NiAs-type CrTe in P63/mmc by r²SCAN → square root of the per-axis mean-square displacement (MSD) of Cr at 298 K 0.114 Å, square root of the per-axis mean-square displacement (MSD) of Te at 298 K 0.105 Å
Ba$_{3}$As$_{2}$P in P$\bar{6}$2m by r2SCAN+rVV10 → square root of the per-axis mean-square displacement (MSD) of Ba at 298 K 0.107 Å, square root of the per-axis mean-square displacement (MSD) of As at 298 K 0.113 Å, square root of the per-axis mean-square displacement (MSD) of P at 298 K 0.115 Å
Rb$_{2}$MnCl$_{6}$ in Fm$\bar{3}$m by r2SCAN+U+rVV10 → square root of the per-axis mean-square displacement (MSD) of Rb at 298 K 0.152 Å, square root of the per-axis mean-square displacement (MSD) of Mn at 298 K 0.117 Å, square root of the per-axis mean-square displacement (MSD) of Cl at 298 K 0.147 Å
CuInTeS in I2$_{1}$2$_{1}$2$_{1}$ by r2SCAN+rVV10 → square root of the per-axis mean-square displacement (MSD) of Cu at 298 K 0.136 Å, square root of the per-axis mean-square displacement (MSD) of In at 298 K 0.114 Å, square root of the per-axis mean-square displacement (MSD) of Te at 298 K 0.107 Å, square root of the per-axis mean-square displacement (MSD) of S at 298 K 0.107 Å
Rb$_{2}$NaP in P6$_{3}$/mmc by r2SCAN+rVV10 → square root of the per-axis mean-square displacement (MSD) of Rb at 298 K 0.165 Å, square root of the per-axis mean-square displacement (MSD) of Na at 298 K 0.167 Å, square root of the per-axis mean-square displacement (MSD) of P at 298 K 0.134 Å
antiperovskite Mg$_{3}$SbN by r²SCAN → square root of the per-axis mean-square displacement (MSD) of Mg at 298 K 0.092 Å, square root of the per-axis mean-square displacement (MSD) of Sb at 298 K 0.074 Å, square root of the per-axis mean-square displacement (MSD) of N at 298 K 0.074 Å
CrGeSbO$_{6}$ in P4$_{2}$nm by r2SCAN+U → square root of the per-axis mean-square displacement (MSD) of Cr at 298 K 0.050 Å, square root of the per-axis mean-square displacement (MSD) of Ge at 298 K 0.051 Å, square root of the per-axis mean-square displacement (MSD) of Sb at 298 K 0.047 Å, square root of the per-axis mean-square displacement (MSD) of O at 298 K 0.066 Å
CaScIrO$_{6}$ in P$\bar{3}$1c by r²SCAN → square root of the per-axis mean-square displacement (MSD) of Ca at 298 K 0.089 Å, square root of the per-axis mean-square displacement (MSD) of Sc at 298 K 0.088 Å, square root of the per-axis mean-square displacement (MSD) of Ir at 298 K 0.071 Å, square root of the per-axis mean-square displacement (MSD) of O at 298 K 0.095 Å
cobalt(II) tetrachloroaluminate (CoAl$_{2}$Cl$_{8}$) in C2/c by r2SCAN+U+rVV10 → square root of the per-axis mean-square displacement (MSD) of Co at 298 K 0.147 Å, square root of the per-axis mean-square displacement (MSD) of Al at 298 K 0.145 Å, square root of the per-axis mean-square displacement (MSD) of Cl at 298 K 0.164 Å
BaPr$_{2}$CoS$_{5}$ in I4/mcm by r²SCAN → square root of the per-axis mean-square displacement (MSD) of Ba at 298 K 0.111 Å, square root of the per-axis mean-square displacement (MSD) of Pr at 298 K 0.084 Å, square root of the per-axis mean-square displacement (MSD) of Co at 298 K 0.090 Å, square root of the per-axis mean-square displacement (MSD) of S at 298 K 0.101 Å
Hg$_{2}$SnSiP$_{4}$ in I$\bar{4}$ by r²SCAN → square root of the per-axis mean-square displacement (MSD) of Hg at 298 K 0.134 Å, square root of the per-axis mean-square displacement (MSD) of Sn at 298 K 0.092 Å, square root of the per-axis mean-square displacement (MSD) of Si at 298 K 0.086 Å, square root of the per-axis mean-square displacement (MSD) of P at 298 K 0.095 Å
zinc-blende ZnO by r²SCAN → square root of the per-axis mean-square displacement (MSD) of Zn at 298 K 0.087 Å, square root of the per-axis mean-square displacement (MSD) of O at 298 K 0.084 Å
NaMnF4 in P21/c by r2SCAN+U → square root of the per-axis mean-square displacement (MSD) of Na at 298 K 0.127 Å, square root of the per-axis mean-square displacement (MSD) of Mn at 298 K 0.090 Å, square root of the per-axis mean-square displacement (MSD) of F at 298 K 0.129 Å
nickel stannate (NiSnO$_{3}$) in R$\bar{3}$ by r2SCAN+U → square root of the per-axis mean-square displacement (MSD) of Ni at 298 K 0.065 Å, square root of the per-axis mean-square displacement (MSD) of Sn at 298 K 0.057 Å, square root of the per-axis mean-square displacement (MSD) of O at 298 K 0.070 Å
TiBr2 in P-3m1 by r2SCAN+U+rVV10 → square root of the per-axis mean-square displacement (MSD) of Ti at 298 K 0.121 Å, square root of the per-axis mean-square displacement (MSD) of Br at 298 K 0.122 Å
MgBe$_{2}$N$_{2}$ in P$\bar{3}$m1 by r²SCAN → square root of the per-axis mean-square displacement (MSD) of Mg at 298 K 0.061 Å, square root of the per-axis mean-square displacement (MSD) of Be at 298 K 0.065 Å, square root of the per-axis mean-square displacement (MSD) of N at 298 K 0.055 Å